Calculated properties

Crystal	Space group	Method	Result
tetragonal MnTcSrP₂	I4̄m2	r²SCAN	Tc quadrupolar coupling constant CQ (absolute value) 7.90 MHz; highest pure quadrupole resonance frequency of technetium 1.32 MHz; main component Vzz of the EFG tensor at Mn 4.81 ×10²¹ V/m²; electric field gradient asymmetry η at the manganese nucleus 0.00; Mn quadrupolar coupling constant CQ (absolute value) 38.4 MHz; highest pure quadrupole resonance frequency of manganese 11.5 MHz
orthorhombic CrBAsO	Pmc2₁	r²SCAN	B quadrupolar coupling constant CQ (absolute value) 0.656 MHz; highest pure quadrupole resonance frequency of boron 0.346 MHz; main component Vzz of the EFG tensor at As 17.7 ×10²¹ V/m²; electric field gradient asymmetry η at the arsenic nucleus 0.42; As quadrupolar coupling constant CQ (absolute value) 133 MHz; highest pure quadrupole resonance frequency of arsenic 68.4 MHz
Rb3K3Te4S2	P-62m	r²SCAN+rVV10	K quadrupolar coupling constant CQ (absolute value) 0.584 MHz; highest pure quadrupole resonance frequency of potassium 0.297 MHz; main component Vzz of the EFG tensor at Te 86.0 ×10²¹ V/m²; electric field gradient asymmetry η at the tellurium nucleus 0.00; main component Vzz of the EFG tensor at S 28.9 ×10²¹ V/m²; electric field gradient asymmetry η at the sulfur nucleus 0.00
tetragonal Pt₂Ti₂Sr	I4/mmm	r²SCAN	Ti quadrupolar coupling constant CQ (absolute value) 22.7 MHz; highest pure quadrupole resonance frequency of titanium 4.87 MHz
monoclinic IrZn₂CaO₆	C2/c	r²SCAN	Zn quadrupolar coupling constant CQ (absolute value) 10.8 MHz; highest pure quadrupole resonance frequency of zinc 2.99 MHz
triclinic C₂₆H₃₆N₂O₂	P1̄	r²SCAN+rVV10	N quadrupolar coupling constant CQ (absolute value) 5.18 MHz; highest pure quadrupole resonance frequency of nitrogen 3.94 MHz
rhombohedral Rh₂NiBa	R3̄m	r²SCAN	Ni quadrupolar coupling constant CQ (absolute value) 9.51 MHz; highest pure quadrupole resonance frequency of nickel 4.76 MHz; main component Vzz of the EFG tensor at Rh 1.37 ×10²¹ V/m²; electric field gradient asymmetry η at the rhodium nucleus 0.00
orthorhombic MoN₂F₅	Immm	r²SCAN+U+rVV10	N quadrupolar coupling constant CQ (absolute value) 5.65 MHz; highest pure quadrupole resonance frequency of nitrogen 4.26 MHz
orthorhombic Sr₂BN₂Cl	Pnma	r²SCAN	Cl quadrupolar coupling constant CQ (absolute value) 3.35 MHz; highest pure quadrupole resonance frequency of chlorine 1.82 MHz
tetragonal FeLa₂BaS₅	I4/mcm	r²SCAN	La quadrupolar coupling constant CQ (absolute value) 17.5 MHz; highest pure quadrupole resonance frequency of lanthanum 3.55 MHz; main component Vzz of the EFG tensor at Fe -2.94 ×10²¹ V/m²; electric field gradient asymmetry η at the iron nucleus 0.06
monoclinic MoCaSr₂O₆	C2/m	r²SCAN	Ca quadrupolar coupling constant CQ (absolute value) 1.40 MHz; highest pure quadrupole resonance frequency of calcium 0.299 MHz; main component Vzz of the EFG tensor at Mo 1.34 ×10²¹ V/m²; electric field gradient asymmetry η at the molybdenum nucleus 0.75; Mo quadrupolar coupling constant CQ (absolute value) 0.710 MHz; highest pure quadrupole resonance frequency of molybdenum 0.196 MHz
hexagonal Ga₃RhNi₂Zr₃	P6̄2m	r²SCAN	Ni quadrupolar coupling constant CQ (absolute value) 24.9 MHz; highest pure quadrupole resonance frequency of nickel 12.5 MHz; main component Vzz of the EFG tensor at Rh 10.4 ×10²¹ V/m²; electric field gradient asymmetry η at the rhodium nucleus 0.00; main component Vzz of the EFG tensor at Ga 2.99 ×10²¹ V/m²; electric field gradient asymmetry η at the gallium nucleus 0.05
monoclinic Nb₂TaSc₃C₆	C2/m	r²SCAN	Nb quadrupolar coupling constant CQ (absolute value) 25.2 MHz; highest pure quadrupole resonance frequency of niobium 4.19 MHz
rhombohedral Pd₃Mg₂Si	R3̄m	r²SCAN	Pd quadrupolar coupling constant CQ (absolute value) 174 MHz; highest pure quadrupole resonance frequency of palladium 47.3 MHz; main component Vzz of the EFG tensor at Si -3.97 ×10²¹ V/m²; electric field gradient asymmetry η at the silicon nucleus 0.00
Zr2Be2Al	P4/mbm	r²SCAN	Be quadrupolar coupling constant CQ (absolute value) 0.389 MHz; highest pure quadrupole resonance frequency of beryllium 0.218 MHz; main component Vzz of the EFG tensor at Al 0.86 ×10²¹ V/m²; electric field gradient asymmetry η at the aluminum nucleus 0.00; Al quadrupolar coupling constant CQ (absolute value) 3.04 MHz; highest pure quadrupole resonance frequency of aluminum 0.913 MHz
Mn(OH)Cl	Pnma	r²SCAN+U+rVV10	O quadrupolar coupling constant CQ (absolute value) 6.80 MHz; highest pure quadrupole resonance frequency of oxygen 2.03 MHz; main component Vzz of the EFG tensor at H 4.23 ×10²¹ V/m²; electric field gradient asymmetry η at the hydrogen nucleus 0.00; H quadrupolar coupling constant CQ (absolute value) 0.293 MHz; highest pure quadrupole resonance frequency of hydrogen 0.220 MHz
BaPd3As	P4/nmm	r²SCAN	As quadrupolar coupling constant CQ (absolute value) 18.5 MHz; highest pure quadrupole resonance frequency of arsenic 9.25 MHz
LuPt2B	P6222	r²SCAN	B quadrupolar coupling constant CQ (absolute value) 1.13 MHz; highest pure quadrupole resonance frequency of boron 0.567 MHz
monoclinic TcCeSr₂O₆	P2₁/c	r²SCAN	Tc quadrupolar coupling constant CQ (absolute value) 1.94 MHz; highest pure quadrupole resonance frequency of technetium 0.319 MHz
hexagonal Sn₃Pd₃Mg₂	P6₃/mcm	r²SCAN	Pd quadrupolar coupling constant CQ (absolute value) 52.9 MHz; highest pure quadrupole resonance frequency of palladium 15.9 MHz; main component Vzz of the EFG tensor at Sn 17.8 ×10²¹ V/m²; electric field gradient asymmetry η at the tin nucleus 0.57
CrNb2Se4	C2/m	r²SCAN	Nb quadrupolar coupling constant CQ (absolute value) 20.5 MHz; highest pure quadrupole resonance frequency of niobium 3.42 MHz
rhombohedral K₆GeBr₈	R3̄	r²SCAN+rVV10	Ge quadrupolar coupling constant CQ (absolute value) 0.956 MHz; highest pure quadrupole resonance frequency of germanium 0.159 MHz
monoclinic TlK₂RbF₆	P2₁/c	r²SCAN	K quadrupolar coupling constant CQ (absolute value) 2.48 MHz; highest pure quadrupole resonance frequency of potassium 1.43 MHz; main component Vzz of the EFG tensor at Tl 4.83 ×10²¹ V/m²; electric field gradient asymmetry η at the thallium nucleus 0.72
tetragonal VCs₄Po₄	P4₂/nmc	r²SCAN+rVV10	V quadrupolar coupling constant CQ (absolute value) 6.66 MHz; highest pure quadrupole resonance frequency of vanadium 1.43 MHz; main component Vzz of the EFG tensor at Po 22.5 ×10²¹ V/m²; electric field gradient asymmetry η at the polonium nucleus 0.65
monoclinic NbHfSe₄	C2/m	r²SCAN+rVV10	Nb quadrupolar coupling constant CQ (absolute value) 44.9 MHz; highest pure quadrupole resonance frequency of niobium 7.40 MHz
monoclinic Ca₂NaSbCl₈	P2/m	r²SCAN+rVV10	Ca quadrupolar coupling constant CQ (absolute value) 0.882 MHz; highest pure quadrupole resonance frequency of calcium 0.187 MHz; main component Vzz of the EFG tensor at Sb 6.40 ×10²¹ V/m²; electric field gradient asymmetry η at the antimony nucleus 0.05; Sb quadrupolar coupling constant CQ (absolute value) 84.0 MHz; highest pure quadrupole resonance frequency of antimony 25.2 MHz
rhombohedral AlGeS	R3̄m	r²SCAN+rVV10	Ge quadrupolar coupling constant CQ (absolute value) 9.13 MHz; highest pure quadrupole resonance frequency of germanium 1.52 MHz; main component Vzz of the EFG tensor at S -8.23 ×10²¹ V/m²; electric field gradient asymmetry η at the sulfur nucleus 0.00; S quadrupolar coupling constant CQ (absolute value) 13.8 MHz; highest pure quadrupole resonance frequency of sulfur 6.91 MHz
trigonal Na₃BrCl₂	P3̄m1	r²SCAN	Cl quadrupolar coupling constant CQ (absolute value) 1.34 MHz; highest pure quadrupole resonance frequency of chlorine 0.668 MHz
rhombohedral Bi₂Ga₂Ca	R3̄m	r²SCAN+rVV10	Ga quadrupolar coupling constant CQ (absolute value) 24.9 MHz; highest pure quadrupole resonance frequency of gallium 12.4 MHz; main component Vzz of the EFG tensor at Bi -25.0 ×10²¹ V/m²; electric field gradient asymmetry η at the bismuth nucleus 0.00; Bi quadrupolar coupling constant CQ (absolute value) 255 MHz; highest pure quadrupole resonance frequency of bismuth 42.6 MHz
tetragonal MnNaK₂F₆	I4/mmm	r²SCAN+U	Na quadrupolar coupling constant CQ (absolute value) 1.54 MHz; highest pure quadrupole resonance frequency of sodium 0.771 MHz; main component Vzz of the EFG tensor at Mn -9.13 ×10²¹ V/m²; electric field gradient asymmetry η at the manganese nucleus 0.00; Mn quadrupolar coupling constant CQ (absolute value) 72.8 MHz; highest pure quadrupole resonance frequency of manganese 21.8 MHz
tetragonal IrMo₂B₂	P4/mbm	r²SCAN	B quadrupolar coupling constant CQ (absolute value) 0.187 MHz; highest pure quadrupole resonance frequency of boron 0.104 MHz
C13H14BrNO	P-1	r²SCAN+rVV10	N quadrupolar coupling constant CQ (absolute value) 2.73 MHz; highest pure quadrupole resonance frequency of nitrogen 2.46 MHz; main component Vzz of the EFG tensor at Br 72.0 ×10²¹ V/m²; electric field gradient asymmetry η at the bromine nucleus 0.09; Br quadrupolar coupling constant CQ (absolute value) 537 MHz; highest pure quadrupole resonance frequency of bromine 269 MHz